{"formula": "calcium orthostannate (Ca₂SnO₄)", "sg": "Pbam", "measured": "band gap 5.05 eV", "xc": "HLE17", "theoretical Eg^dir [eV]": 3.778}
{"formula": "GdIrC2", "sg": "Pnma", "xc": "PBE+U", "formation enthalpy [eV/atom]": 0.09}
{"formula": "Sc₅SeP₄", "sg": "R-3m", "xc": "GGA-PBEsol", "volume per atom [Å^3/atom]": 18.4}
{"formula": "Ni₂CoFe₄", "sg": "Fmm2", "xc": "PET-OMat-S (machine-learned potential)", "frequency of the lowest Γ-point optical mode (negative values denote imaginary frequencies) [cm⁻¹]": -57.51}